compound	system	functional	remark	stable charge with the Fermi level at the VBM of amorphous InGaZn4O7 [e]	stable charge with the Fermi level at the CBM of amorphous InGaZn4O7 [e]
interstitial oxygen near the interface between amorphous HfO$_2$ and the underlying amorphous InGaZn$_4$O$_7$	interface 1, depth 2.4 Å into a-HfO$_2$, CN(Hf) = 3 and CN(O) = 1 for charge +2, CN(Hf) = 4 for charge -2	DFT-r2SCAN	one site in one model; shallow levels aren't counted; includes a wider rearrangement of the stack; the defect moves or rebonds away from this site	2	-2